Calculated properties

We ran the learned potential PET-OMATPES (at r2SCAN+rVV10's structures) on Mn₃Cu₄As₃ (Cmcm, no. 63) and found that its formation energy predicted by a machine-learning potential is -0.234 eV/atom, its energy in excess of the mixture or the other attempt from a machine-learned interatomic potential is 95 meV/atom and its residual pressure from a machine-learned potential at the DFT-optimized cell is 1.9 GPa.